Relaxed structures from a DFT study of Al substituting for Si at the coincidence interface of C54 TiSi2(001) with Ta-terminated WC-type TaN(0001)

They can include metastable forms and reference structures, such as a clean host or a free molecule. Learned potentials proposed many of the starting structures, and made any amorphous part.

A periodic cell (AlN57Si83Ta76Ti42), relaxed in r2SCAN with the first 59 atoms held:
259
Lattice="11.873 4.1324 0 2.3153 12.3972 0 0.4343 0.3208 24.1686" pbc="T T T"
Si 9.677 5.184 0.043
Si 1.862 6.778 0.019
Si 11.534 9.243 0.044
Si 6.886 9.517 0.03
Si 9.254 13.651 0
Si 4.654 2.365 0.056
Si 4.646 5.151 0.074
Si 6.914 6.719 0.055
Si 11.966 6.687 0.053
Ti 7.105 4.066 0.214
Ti 4.449 7.797 0.209
Si 2.211 9.549 0.192
Ti 6.93 12.13 0.25
Si 11.642 14.684 0.176
Ti 2.358 3.856 0.275
Ti 9.185 8.05 0.252
Ti 11.47 12.011 0.262
Ti 2.332 12.211 0.251
Si 2.337 1.17 0.476
Si 9.191 10.695 0.472
N 4.454 2.196 20.539
N 1.575 2.393 20.547
N 8.96 4.377 20.502
N 6.085 4.59 20.497
N 3.201 4.788 20.518
N 10.556 6.762 20.51
N 7.686 6.989 20.485
N 4.837 7.207 20.481
N 1.982 7.398 20.511
N 12.201 9.172 20.499
N 9.325 9.377 20.541
N 6.466 9.595 20.469
N 3.54 9.807 20.475
N 8.063 11.978 20.526
N 5.159 12.203 20.525
N 12.563 14.166 20.527
N 9.671 14.342 20.477
N 14.159 16.542 20.509
N 10.945 11.767 20.552
Ta 7.452 3.585 21.884
Ta 4.952 8.907 21.865
Ta 6.556 11.261 21.943
Ta 8.157 13.649 21.947
Ta 4.6 3.892 22.011
Ta 1.677 4.059 21.974
Ta 11.893 5.793 21.985
Ta 8.993 6.063 21.969
Ta 6.201 6.26 21.992
Ta 3.402 6.442 21.974
Ta 10.73 8.451 21.969
Ta 7.803 8.623 21.984
Ta 2.095 9.028 22.011
Ta 12.369 10.837 21.98
Ta 3.634 11.432 21.972
Ta 11.091 13.462 21.982
Ta 12.641 15.888 22.016
Ta 2.965 1.464 22.104
Ta 9.436 11.041 22.095
Si 5.025 10.939 24.163
Ti 3.359 5.926 2.219
Ti 8.182 5.931 2.208
Si 8.25 3.188 2.304
Si 5.748 4.527 2.289
Si 10.54 4.51 2.31
Si 0.975 4.557 2.295
Si 5.794 7.33 2.287
Si 10.565 7.306 2.265
Si 3.293 8.663 2.298
Ti 5.722 10.055 2.283
Si 12.857 11.48 2.322
Ti 8.131 14.205 2.31
Ti 1.027 1.828 2.396
Si 3.486 3.162 2.385
Si 8.053 8.702 2.356
Ti 10.511 10.035 2.391
Si 3.422 11.458 2.379
Si 8.098 11.48 2.419
Si 5.763 12.793 2.426
Si 10.434 12.803 2.403
Ti 12.866 14.196 2.371
Si 8.119 4.554 4.433
Ti 5.77 5.924 4.447
Ti 10.539 5.928 4.434
Si 3.421 7.297 4.432
Si 8.19 7.299 4.419
Si 5.697 8.648 4.427
Si 1.011 0.403 4.479
Ti 3.416 1.81 4.52
Si 1.071 3.222 4.506
Si 5.835 3.212 4.477
Si 3.358 4.556 4.461
Si 10.479 8.632 4.482
Ti 3.364 10.038 4.461
Ti 8.117 10.049 4.483
Ti 12.881 10.058 4.464
Si 5.764 11.418 4.473
Si 10.515 11.45 4.492
Si 8.081 12.838 4.502
Si 12.839 12.805 4.481
Ti 10.485 14.227 4.483
Si 12.885 15.589 4.48
Ti 6.939 7.977 6.543
Si 6.936 2.495 6.64
Ti 4.583 3.86 6.629
Ti 9.353 3.867 6.609
Si 2.237 5.236 6.634
Si 6.999 5.237 6.611
Si 11.76 5.288 6.579
Si 4.52 6.58 6.599
Si 9.288 6.564 6.562
Ti 2.191 7.964 6.588
Ti 11.694 7.997 6.629
Si 4.589 9.355 6.572
Si 9.348 9.377 6.58
Si 2.162 10.735 6.578
Si 11.663 10.732 6.593
Si 6.912 10.753 6.569
Ti 4.561 12.134 6.572
Ti 9.308 12.149 6.604
Si 6.968 13.54 6.628
Si 11.709 13.516 6.585
Si 2.17 2.488 6.654
Si 6.931 9.392 8.639
Si 2.318 1.069 8.724
Si 6.869 6.629 8.684
Ti 9.334 7.956 8.673
Si 2.246 9.386 8.673
Si 4.614 10.739 8.664
Si 9.26 10.722 8.671
Ti 6.989 12.108 8.713
Ti 11.698 12.129 8.696
Si 11.684 14.844 8.748
Ti 14.035 16.284 8.675
Si 4.59 2.441 8.809
Si 9.388 5.23 8.79
Si 4.62 5.27 8.773
Si 2.115 6.599 8.766
Si 11.671 6.616 8.778
Ti 4.548 7.989 8.77
Si 11.675 9.419 8.764
Si 9.401 13.521 8.762
Ti 2.188 3.866 8.857
Ti 7.005 3.87 8.852
Si 8.009 8.6 10.594
Si 3.474 11.517 10.603
Ti 1.157 1.84 10.809
Ti 7.997 5.973 10.803
Ti 10.268 9.942 10.82
Ti 5.762 10.025 10.823
Ti 13.037 14.278 10.809
Ti 3.248 5.682 10.858
Si 12.91 11.617 10.887
Si 10.473 12.617 10.885
Ti 8.331 14.432 10.866
Si 3.487 3.014 11.027
Si 8.535 3.146 11.029
Si 10.798 4.628 11.021
Si 5.72 4.657 11.014
Si 10.34 7.176 11.029
Si 5.693 7.428 11.039
Al 5.802 12.745 10.986
Si 3.411 8.519 11.071
Si 12.536 8.847 11.065
Si 8.062 11.631 11.092
Ta 7.822 8.646 13.146
Ta 3.686 11.479 13.136
Ta 12.347 10.77 13.231
Ta 11.022 13.498 13.218
Ta 2.961 1.514 13.279
Ta 7.378 3.665 13.267
Ta 4.581 3.871 13.258
Ta 1.775 4.056 13.282
Ta 11.93 5.803 13.279
Ta 9.114 6.056 13.265
Ta 6.191 6.227 13.255
Ta 10.747 8.447 13.265
Ta 4.944 8.865 13.293
Ta 2.024 9.042 13.259
Ta 9.468 11.074 13.263
Ta 6.541 11.249 13.311
Ta 12.601 15.796 13.253
Ta 3.337 6.511 13.365
Ta 8.133 13.591 13.353
N 1.578 2.402 14.747
N 8.942 4.367 14.724
N 10.582 6.782 14.745
N 7.71 6.983 14.695
N 12.235 9.138 14.739
N 9.328 9.378 14.692
N 6.448 9.584 14.718
N 3.547 9.813 14.709
N 10.947 11.774 14.714
N 5.155 12.205 14.719
N 12.546 14.149 14.723
N 9.656 14.378 14.734
N 14.149 16.533 14.696
N 4.463 2.2 14.759
N 6.069 4.593 14.753
N 3.217 4.815 14.765
N 4.847 7.2 14.763
N 1.925 7.413 14.758
N 8.055 11.955 14.769
Ta 7.828 8.648 16.143
Ta 3.664 11.474 16.144
Ta 2.964 1.465 16.185
Ta 7.466 3.643 16.167
Ta 4.582 3.859 16.187
Ta 1.707 4.074 16.185
Ta 11.958 5.816 16.171
Ta 9.082 6.04 16.161
Ta 6.209 6.261 16.17
Ta 3.325 6.473 16.191
Ta 10.703 8.431 16.169
Ta 4.941 8.869 16.164
Ta 2.055 9.085 16.167
Ta 12.316 10.823 16.172
Ta 9.439 11.034 16.173
Ta 6.552 11.254 16.175
Ta 11.048 13.427 16.163
Ta 8.165 13.644 16.189
Ta 12.657 15.823 16.16
N 4.463 2.19 17.638
N 1.585 2.405 17.636
N 8.967 4.369 17.613
N 6.085 4.585 17.621
N 3.204 4.8 17.635
N 10.581 6.763 17.621
N 7.706 6.985 17.611
N 4.827 7.199 17.617
N 1.941 7.416 17.627
N 12.2 9.155 17.627
N 9.322 9.375 17.619
N 6.445 9.591 17.609
N 3.553 9.813 17.607
N 10.936 11.762 17.625
N 8.057 11.976 17.629
N 5.163 12.201 17.623
N 12.548 14.156 17.618
N 9.669 14.368 17.622
N 14.159 16.546 17.614
Ta 4.942 8.868 19.047
Ta 2.963 1.466 19.101
Ta 7.467 3.639 19.057
Ta 4.583 3.855 19.084
Ta 1.703 4.074 19.085
Ta 11.955 5.818 19.079
Ta 9.082 6.038 19.065
Ta 6.202 6.254 19.061
Ta 3.327 6.466 19.075
Ta 10.698 8.433 19.075
Ta 7.826 8.654 19.059
Ta 2.058 9.083 19.071
Ta 12.32 10.821 19.079
Ta 9.443 11.038 19.095
Ta 6.556 11.26 19.068
Ta 3.668 11.477 19.063
Ta 11.054 13.424 19.074
Ta 8.168 13.642 19.076
Ta 12.661 15.821 19.071

A periodic cell (AlN57Si83Ta76Ti42), relaxed in r2SCAN with the first 59 atoms held:
259
Lattice="11.873 4.1324 0 2.3153 12.3972 0 0.4343 0.3208 24.1686" pbc="T T T"
Si 9.677 5.184 0.043
Si 1.862 6.778 0.019
Si 11.534 9.243 0.044
Si 6.886 9.517 0.03
Si 9.254 13.651 0
Si 4.654 2.365 0.056
Si 4.646 5.151 0.074
Si 6.914 6.719 0.055
Si 11.966 6.687 0.053
Ti 7.105 4.066 0.214
Ti 4.449 7.797 0.209
Si 2.211 9.549 0.192
Ti 6.93 12.13 0.25
Si 11.642 14.684 0.176
Ti 2.358 3.856 0.275
Ti 9.185 8.05 0.252
Ti 11.47 12.011 0.262
Ti 2.332 12.211 0.251
Si 2.337 1.17 0.476
Si 9.191 10.695 0.472
N 4.454 2.196 20.539
N 1.575 2.393 20.547
N 8.96 4.377 20.502
N 6.085 4.59 20.497
N 3.201 4.788 20.518
N 10.556 6.762 20.51
N 7.686 6.989 20.485
N 4.837 7.207 20.481
N 1.982 7.398 20.511
N 12.201 9.172 20.499
N 9.325 9.377 20.541
N 6.466 9.595 20.469
N 3.54 9.807 20.475
N 8.063 11.978 20.526
N 5.159 12.203 20.525
N 12.563 14.166 20.527
N 9.671 14.342 20.477
N 14.159 16.542 20.509
N 10.945 11.767 20.552
Ta 7.452 3.585 21.884
Ta 4.952 8.907 21.865
Ta 6.556 11.261 21.943
Ta 8.157 13.649 21.947
Ta 4.6 3.892 22.011
Ta 1.677 4.059 21.974
Ta 11.893 5.793 21.985
Ta 8.993 6.063 21.969
Ta 6.201 6.26 21.992
Ta 3.402 6.442 21.974
Ta 10.73 8.451 21.969
Ta 7.803 8.623 21.984
Ta 2.095 9.028 22.011
Ta 12.369 10.837 21.98
Ta 3.634 11.432 21.972
Ta 11.091 13.462 21.982
Ta 12.641 15.888 22.016
Ta 2.965 1.464 22.104
Ta 9.436 11.041 22.095
Si 5.025 10.939 24.163
Ti 3.357 5.924 2.217
Ti 8.178 5.931 2.209
Si 8.246 3.189 2.305
Si 5.745 4.523 2.287
Si 10.538 4.512 2.309
Si 0.972 4.556 2.292
Si 5.791 7.329 2.284
Si 10.563 7.307 2.266
Si 3.292 8.663 2.295
Ti 5.72 10.057 2.283
Si 12.855 11.479 2.321
Ti 8.128 14.203 2.312
Ti 1.024 1.828 2.395
Si 3.483 3.159 2.387
Si 8.051 8.704 2.358
Ti 10.509 10.035 2.391
Si 3.42 11.46 2.377
Si 8.097 11.478 2.422
Si 5.76 12.793 2.428
Si 10.43 12.802 2.403
Ti 12.863 14.196 2.37
Si 8.111 4.555 4.435
Ti 5.764 5.921 4.44
Ti 10.532 5.93 4.435
Si 3.413 7.295 4.425
Si 8.182 7.3 4.419
Si 5.693 8.648 4.421
Si 1.003 0.404 4.48
Ti 3.41 1.807 4.527
Si 1.062 3.223 4.504
Si 5.828 3.21 4.481
Si 3.352 4.554 4.457
Si 10.467 8.634 4.484
Ti 3.353 10.041 4.451
Ti 8.105 10.052 4.492
Ti 12.872 10.057 4.462
Si 5.76 11.418 4.48
Si 10.506 11.45 4.494
Si 8.071 12.835 4.509
Si 12.828 12.804 4.478
Ti 10.476 14.225 4.484
Si 12.874 15.591 4.477
Ti 6.93 7.98 6.541
Si 4.58 9.358 6.543
Si 2.16 2.496 6.65
Si 6.925 2.492 6.643
Ti 4.574 3.861 6.628
Ti 9.343 3.866 6.606
Si 2.226 5.234 6.629
Si 6.989 5.244 6.614
Si 11.751 5.291 6.58
Si 4.518 6.573 6.581
Si 9.278 6.567 6.563
Ti 2.184 7.966 6.581
Ti 11.683 7.995 6.631
Si 9.335 9.381 6.588
Si 2.149 10.74 6.569
Si 11.654 10.732 6.59
Si 6.904 10.756 6.598
Ti 4.553 12.138 6.577
Ti 9.302 12.151 6.61
Si 6.967 13.534 6.645
Si 11.699 13.517 6.587
Si 4.561 10.706 8.645
Si 2.302 1.091 8.714
Si 2.091 6.599 8.748
Si 6.85 6.649 8.697
Ti 4.493 8.001 8.694
Ti 9.331 7.96 8.674
Si 2.22 9.391 8.66
Si 6.878 9.36 8.66
Si 9.237 10.725 8.678
Ti 11.669 12.128 8.694
Si 11.673 14.845 8.75
Ti 14.03 16.287 8.675
Si 4.574 2.46 8.796
Si 9.381 5.231 8.774
Si 4.603 5.286 8.786
Si 11.665 6.616 8.793
Si 11.664 9.42 8.761
Ti 6.938 12.121 8.786
Si 9.377 13.522 8.777
Ti 2.176 3.865 8.857
Ti 6.992 3.866 8.85
Si 8.011 8.592 10.599
Si 3.481 11.519 10.597
Ti 1.178 1.797 10.812
Ti 8.024 5.927 10.8
Ti 10.27 9.94 10.817
Ti 5.75 10.093 10.824
Ti 13.041 14.278 10.806
Ti 3.181 5.681 10.858
Si 12.888 11.615 10.875
Si 10.452 12.615 10.893
Ti 8.264 14.423 10.866
Si 3.482 3.062 11.007
Si 8.507 3.107 11.025
Si 10.794 4.619 11.023
Si 5.711 4.7 11.032
Si 10.341 7.172 11.028
Al 5.679 7.375 10.984
Si 5.785 12.706 11.035
Si 3.418 8.496 11.07
Si 12.516 8.817 11.065
Si 8.069 11.614 11.097
Ta 7.814 8.649 13.139
Ta 3.664 11.479 13.14
Ta 2.981 1.504 13.249
Ta 12.358 10.762 13.225
Ta 11.03 13.491 13.22
Ta 7.38 3.66 13.271
Ta 4.586 3.86 13.26
Ta 1.784 4.052 13.276
Ta 11.937 5.804 13.276
Ta 9.12 6.057 13.269
Ta 6.207 6.214 13.284
Ta 10.75 8.447 13.266
Ta 4.939 8.875 13.302
Ta 2.025 9.039 13.256
Ta 9.474 11.068 13.267
Ta 6.538 11.26 13.302
Ta 12.595 15.795 13.253
Ta 3.364 6.516 13.361
Ta 8.149 13.588 13.357
N 1.586 2.398 14.737
N 8.945 4.367 14.727
N 10.587 6.781 14.747
N 7.716 6.985 14.701
N 12.242 9.136 14.735
N 9.333 9.378 14.695
N 6.451 9.586 14.715
N 3.545 9.815 14.712
N 10.952 11.771 14.712
N 5.154 12.206 14.711
N 12.548 14.148 14.724
N 9.661 14.374 14.738
N 14.148 16.533 14.696
N 4.468 2.193 14.755
N 6.072 4.588 14.761
N 3.223 4.813 14.762
N 4.853 7.204 14.773
N 1.934 7.409 14.752
N 8.057 11.952 14.769
Ta 7.831 8.649 16.144
Ta 3.665 11.474 16.144
Ta 2.967 1.463 16.178
Ta 7.469 3.641 16.17
Ta 4.585 3.857 16.188
Ta 1.712 4.071 16.181
Ta 11.961 5.816 16.169
Ta 9.086 6.04 16.163
Ta 6.212 6.26 16.176
Ta 3.328 6.472 16.19
Ta 10.707 8.43 16.168
Ta 4.944 8.869 16.166
Ta 2.057 9.083 16.166
Ta 12.321 10.821 16.169
Ta 9.443 11.033 16.174
Ta 6.554 11.253 16.172
Ta 11.051 13.425 16.164
Ta 8.168 13.642 16.19
Ta 12.658 15.822 16.161
N 4.464 2.188 17.637
N 1.588 2.404 17.633
N 8.969 4.368 17.614
N 6.087 4.584 17.623
N 3.206 4.798 17.634
N 10.584 6.763 17.621
N 7.709 6.985 17.614
N 4.828 7.199 17.62
N 1.943 7.414 17.625
N 12.203 9.153 17.625
N 9.324 9.374 17.619
N 6.447 9.591 17.609
N 3.554 9.813 17.607
N 10.939 11.761 17.624
N 8.059 11.975 17.629
N 5.165 12.201 17.62
N 12.55 14.155 17.618
N 9.671 14.366 17.623
N 14.16 16.546 17.614
Ta 4.943 8.868 19.047
Ta 2.964 1.466 19.099
Ta 7.468 3.639 19.058
Ta 4.584 3.855 19.084
Ta 1.704 4.074 19.084
Ta 11.956 5.818 19.078
Ta 9.083 6.038 19.066
Ta 6.203 6.253 19.063
Ta 3.328 6.465 19.075
Ta 10.7 8.433 19.075
Ta 7.827 8.655 19.059
Ta 2.059 9.082 19.071
Ta 12.322 10.821 19.078
Ta 9.444 11.038 19.095
Ta 6.556 11.26 19.067
Ta 3.668 11.477 19.063
Ta 11.055 13.424 19.074
Ta 8.168 13.641 19.076
Ta 12.663 15.82 19.072

A periodic cell (AlN57Si83Ta76Ti42), relaxed in r2SCAN with the first 59 atoms held:
259
Lattice="11.873 4.1324 0 2.3153 12.3972 0 0.4343 0.3208 24.1686" pbc="T T T"
Si 9.677 5.184 0.043
Si 1.862 6.778 0.019
Si 11.534 9.243 0.044
Si 6.886 9.517 0.03
Si 9.254 13.651 0
Si 4.654 2.365 0.056
Si 4.646 5.151 0.074
Si 6.914 6.719 0.055
Si 11.966 6.687 0.053
Ti 7.105 4.066 0.214
Ti 4.449 7.797 0.209
Si 2.211 9.549 0.192
Ti 6.93 12.13 0.25
Si 11.642 14.684 0.176
Ti 2.358 3.856 0.275
Ti 9.185 8.05 0.252
Ti 11.47 12.011 0.262
Ti 2.332 12.211 0.251
Si 2.337 1.17 0.476
Si 9.191 10.695 0.472
N 4.454 2.196 20.539
N 1.575 2.393 20.547
N 8.96 4.377 20.502
N 6.085 4.59 20.497
N 3.201 4.788 20.518
N 10.556 6.762 20.51
N 7.686 6.989 20.485
N 4.837 7.207 20.481
N 1.982 7.398 20.511
N 12.201 9.172 20.499
N 9.325 9.377 20.541
N 6.466 9.595 20.469
N 3.54 9.807 20.475
N 8.063 11.978 20.526
N 5.159 12.203 20.525
N 12.563 14.166 20.527
N 9.671 14.342 20.477
N 14.159 16.542 20.509
N 10.945 11.767 20.552
Ta 7.452 3.585 21.884
Ta 4.952 8.907 21.865
Ta 6.556 11.261 21.943
Ta 8.157 13.649 21.947
Ta 4.6 3.892 22.011
Ta 1.677 4.059 21.974
Ta 11.893 5.793 21.985
Ta 8.993 6.063 21.969
Ta 6.201 6.26 21.992
Ta 3.402 6.442 21.974
Ta 10.73 8.451 21.969
Ta 7.803 8.623 21.984
Ta 2.095 9.028 22.011
Ta 12.369 10.837 21.98
Ta 3.634 11.432 21.972
Ta 11.091 13.462 21.982
Ta 12.641 15.888 22.016
Ta 2.965 1.464 22.104
Ta 9.436 11.041 22.095
Si 5.025 10.939 24.163
Ti 3.36 5.929 2.217
Ti 8.182 5.934 2.209
Si 8.251 3.191 2.303
Si 5.749 4.528 2.286
Si 10.542 4.514 2.312
Si 0.975 4.56 2.295
Si 5.794 7.335 2.283
Si 10.566 7.311 2.267
Si 3.295 8.668 2.297
Ti 5.723 10.062 2.283
Si 12.858 11.484 2.323
Ti 8.132 14.207 2.31
Ti 1.027 1.832 2.397
Si 3.487 3.165 2.388
Si 8.054 8.708 2.358
Ti 10.512 10.039 2.392
Si 3.422 11.464 2.38
Si 8.1 11.483 2.421
Si 5.763 12.798 2.428
Si 10.434 12.806 2.404
Ti 12.867 14.2 2.371
Si 8.12 4.559 4.431
Ti 5.771 5.926 4.435
Ti 10.54 5.936 4.436
Si 3.419 7.301 4.427
Si 8.191 7.304 4.419
Si 5.701 8.654 4.42
Si 1.011 0.41 4.484
Ti 3.416 1.813 4.527
Si 1.069 3.229 4.507
Si 5.836 3.215 4.474
Si 3.354 4.561 4.46
Si 10.476 8.638 4.486
Ti 3.361 10.045 4.459
Ti 8.113 10.058 4.49
Ti 12.88 10.063 4.465
Si 5.761 11.424 4.478
Si 10.514 11.454 4.494
Si 8.079 12.842 4.507
Si 12.838 12.809 4.481
Ti 10.484 14.23 4.483
Si 12.886 15.593 4.481
Ti 6.938 7.988 6.538
Si 6.935 2.5 6.638
Ti 4.584 3.864 6.621
Ti 9.351 3.877 6.605
Si 6.998 5.245 6.603
Si 2.236 5.25 6.644
Si 11.758 5.299 6.583
Si 4.522 6.574 6.576
Si 9.289 6.575 6.567
Ti 2.191 7.971 6.587
Ti 11.694 8.007 6.635
Si 4.587 9.356 6.551
Si 9.348 9.391 6.586
Si 2.16 10.739 6.584
Si 11.664 10.742 6.596
Si 6.911 10.774 6.587
Ti 4.561 12.142 6.58
Ti 9.311 12.16 6.609
Si 6.974 13.542 6.643
Si 11.708 13.524 6.586
Si 2.169 2.504 6.654
Si 6.934 9.397 8.637
Si 2.307 1.1 8.714
Si 6.88 6.638 8.671
Ti 4.577 7.979 8.697
Ti 9.339 7.97 8.675
Si 2.245 9.383 8.691
Si 4.592 10.697 8.653
Si 9.256 10.736 8.682
Ti 11.687 12.139 8.701
Si 11.675 14.86 8.738
Ti 14.037 16.301 8.677
Si 4.578 2.471 8.796
Ti 6.998 3.879 8.843
Si 9.383 5.244 8.79
Si 4.617 5.278 8.762
Si 2.137 6.645 8.795
Si 11.672 6.627 8.798
Si 11.685 9.434 8.765
Ti 6.949 12.133 8.782
Si 9.382 13.531 8.773
Ti 2.186 3.877 8.867
Si 8.016 8.617 10.594
Si 3.477 11.484 10.59
Ti 1.178 1.789 10.815
Ti 7.981 5.999 10.804
Ti 10.291 9.957 10.822
Ti 5.816 10.089 10.819
Ti 12.985 14.31 10.81
Ti 3.267 5.694 10.867
Si 12.913 11.676 10.921
Si 10.462 12.64 10.883
Ti 8.259 14.409 10.864
Si 3.47 3.068 11.006
Si 8.488 3.164 11.015
Si 10.802 4.618 11.031
Si 5.731 4.655 11.012
Si 10.342 7.183 11.024
Si 5.628 7.453 11.033
Al 3.402 8.676 10.995
Si 5.786 12.701 11.031
Si 12.551 8.851 11.066
Si 8.083 11.62 11.096
Ta 7.828 8.653 13.145
Ta 3.662 11.44 13.126
Ta 2.981 1.499 13.245
Ta 6.19 6.235 13.246
Ta 12.354 10.757 13.238
Ta 11.019 13.493 13.223
Ta 7.373 3.669 13.269
Ta 4.582 3.867 13.253
Ta 1.781 4.043 13.279
Ta 11.935 5.796 13.277
Ta 9.112 6.058 13.262
Ta 10.753 8.441 13.265
Ta 4.955 8.871 13.299
Ta 2 9.038 13.271
Ta 9.474 11.071 13.269
Ta 6.543 11.262 13.302
Ta 12.587 15.798 13.258
Ta 3.337 6.509 13.377
Ta 8.149 13.592 13.361
N 1.584 2.393 14.737
N 8.939 4.37 14.727
N 10.584 6.778 14.744
N 7.711 6.985 14.691
N 12.239 9.131 14.74
N 9.332 9.377 14.694
N 6.452 9.589 14.716
N 3.544 9.81 14.711
N 10.948 11.77 14.718
N 5.152 12.202 14.706
N 12.54 14.149 14.731
N 9.657 14.379 14.739
N 14.147 16.527 14.693
N 4.465 2.196 14.753
N 6.066 4.596 14.75
N 3.217 4.807 14.766
N 4.85 7.202 14.764
N 1.923 7.408 14.765
N 8.059 11.953 14.77
Ta 7.829 8.648 16.142
Ta 3.664 11.472 16.141
Ta 2.965 1.462 16.176
Ta 7.465 3.643 16.168
Ta 4.583 3.857 16.185
Ta 1.709 4.068 16.183
Ta 11.959 5.813 16.167
Ta 9.082 6.04 16.16
Ta 6.21 6.261 16.167
Ta 3.326 6.471 16.191
Ta 10.705 8.427 16.169
Ta 4.942 8.869 16.165
Ta 2.054 9.082 16.17
Ta 12.317 10.819 16.175
Ta 9.44 11.032 16.175
Ta 6.553 11.253 16.172
Ta 11.047 13.426 16.167
Ta 8.165 13.643 16.19
Ta 12.655 15.822 16.162
N 4.462 2.188 17.636
N 1.587 2.403 17.633
N 8.966 4.369 17.613
N 6.085 4.585 17.62
N 3.205 4.797 17.634
N 10.582 6.761 17.62
N 7.706 6.984 17.611
N 4.827 7.198 17.618
N 1.941 7.413 17.628
N 12.201 9.151 17.627
N 9.322 9.373 17.619
N 6.446 9.59 17.608
N 3.553 9.813 17.607
N 10.937 11.76 17.626
N 8.057 11.975 17.629
N 5.163 12.2 17.619
N 12.548 14.155 17.62
N 9.669 14.367 17.623
N 14.159 16.545 17.613
Ta 4.942 8.868 19.047
Ta 2.963 1.465 19.099
Ta 7.467 3.639 19.057
Ta 4.583 3.854 19.083
Ta 1.703 4.073 19.084
Ta 11.955 5.817 19.077
Ta 9.082 6.037 19.065
Ta 6.202 6.253 19.06
Ta 3.327 6.465 19.075
Ta 10.699 8.432 19.075
Ta 7.826 8.654 19.059
Ta 2.058 9.082 19.072
Ta 12.321 10.82 19.08
Ta 9.443 11.038 19.096
Ta 6.556 11.259 19.067
Ta 3.668 11.477 19.062
Ta 11.054 13.424 19.075
Ta 8.167 13.642 19.076
Ta 12.662 15.821 19.072
